With DFT-r2SCAN, we obtain for an O atom (of a hydroxyl; neighbours Zn at 1.89 Å (which has 4 O), Zn at 2.04 Å (5 O), In at 2.30 Å (6 O); H at 0.970 Å; 0.97 Å from the defect) at interstitial H (charge +1; as a hydroxyl; nearest metals Zn at 2.3 Å, Zn at 2.4 Å, Ga at 2.5 Å, In at 2.9 Å and In at 2.9 Å) in a-InGaZnO (In:Ga:Zn = 2:1:3) (remark: such values missed their lab check; a learned potential made the glass) a ¹⁷O quadrupolar coupling constant C_Q of -6.22 MHz and a quadrupole asymmetry parameter η of 0.39.